Q: What does HSE06 (partly with r2SCAN force constants) + T-matrix and Boltzmann transport give for Fe on C's site in 3C-SiC (F-43m) (charge +3, 3 unpaired electrons, Fe relaxed off the site, like an interstitial beside a vacancy, no free-carrier scattering, 1e20 defects/cm³) (remark: the same calculation in r2SCAN missed its lab check on dopants that give free carriers; leaves out scattering by the defect's spin or reorientation; from a small supercell, whose images affect the defect strongly)?
A: The mean phonon-defect scattering rate τ⁻¹ at 2 THz from the mass perturbation VM alone is 0.18 ns⁻¹, the mean phonon-defect scattering rate τ⁻¹ at 3 THz from the mass perturbation VM alone is 1.1 ns⁻¹, the mean phonon-defect scattering rate τ⁻¹ at 4 THz from the mass perturbation VM alone is 4.6 ns⁻¹, the mean phonon-defect scattering rate τ⁻¹ at 6 THz from the mass perturbation VM alone is 60 ns⁻¹, the mean phonon-defect scattering rate τ⁻¹ at 8 THz from the mass perturbation VM alone is 120 ns⁻¹ and the mean phonon-defect scattering rate τ⁻¹ at 12 THz from the mass perturbation VM alone is 45 ns⁻¹.